First-principles data

- aqueous [Ge(C2H4NO2)2(OH)3]⁻, octahedral, singlet, ligand bound by 2 amine N and 1 carboxyl O; ligand, in any protonation state: glycinate: B3LYP-D4/C-PCM with no outer waters O-H bond length of the most positive H 0.969 Å, zero-point energy 479.8 kJ/mol, coordination number of Ge 6
- amorphous HfO2 with 6.7 F per nm², F atom (bonded to C; one of 6 alike) of intact adsorbed hexafluoroacetylacetone (enol), coverage 0.84 per nm²: PBEsol ΔSCF on r²SCAN+rVV10 geometries (remark: its lab check passed, but had no case like this; one small patch, and a learned potential made the glass; the surface is metastable, as it has a lower form; a bond of the surface opens) core-level F 1s binding energy (from the vacuum level of the adsorbate-free surface, calibrated to one measured line) 693.53 eV
- diamond cubic Si in Fd-3m, N on Si's site next to interstitial Ni, net spin 1 μB at charge 0 and 0 μB at charge -1: HSE06 (remark: such energies were too low in their lab check) vertical emission energy if radiative (electron capture at charge 0) 0.51 eV, vertical photoionization energy (electron release from charge -1) 0.77 eV, vertical emission energy if radiative (hole capture at charge -1) 0.37 eV, vertical photoionization energy (hole release from charge 0) 0.63 eV
- p(2×2) asymmetric-dimer reconstruction of clean Ge(100), C atom (bonded to 3 H and Ga; one of 3 alike) of intact adsorbed GaMe3, surface coverage 0.78 nm⁻²: PBEsol ΔSCF on r²SCAN+rVV10 geometries (remark: not checked against measurements; at best metastable, as a reacted form is lower) core-level C 1s binding-energy shift (relative to C bonded to 3 H and Ga in gaseous GaMe3) -2.20 eV